| Formula | Space group | System | Method | Remark | Result | measured |
|---|---|---|---|---|---|---|
| body-centered tetragonal ZnO | - | [001] axis strained by +2%, remaining dimensions unchanged | HSE06@PBE | - | calculated direct band gap 2.469 eV | unstrained ZnO (hexagonal, P63mc): band gap = 3.35 eV |
| FeCoPd2 | #225 | - | DFT (PBEsol) | - | calculated density 10.35 g/cm³; ⟨dNN⟩ 2.575 angstrom; unit-cell parameter a 5.947 angstrom; mean distance between the palladium site and the 8 closest atoms 2.575 angstrom | - |
| Hf2SnGeO8 | Immm | - | r2SCAN meta-GGA | - | calculated direct band gap 2.683 eV | - |
| Cs2ZnSeSO6 | #160 | - | DFT (PBEsol) | - | unit-cell parameter a 5.528 angstrom; unit-cell parameter c 21.00 angstrom; calculated density 4.823 g/cm³; ⟨dNN⟩ 1.944 angstrom | - |
| PtPd | #123 | in the unit cell of PtAu | PET-OMAD-S (machine-learned potential) | - | C44 39.30 GPa | - |
| ordered In0.4Al0.6P | #160 | - | HSE03 | - | calculated band-gap energy 1.86 eV | - |
| HfTi3O8 | C2/m | +3% biaxial strain in the (100) plane | r2SCAN+rVV10 | - | calculated direct band gap 2.326 eV | - |
| ZnSiN2 | #156 | (0001) biaxial strain, ε = +2.25% | MACE-MPA-0 (machine-learned potential) | without LO-TO splitting | top zone-centre optical mode 939 cm⁻¹ | - |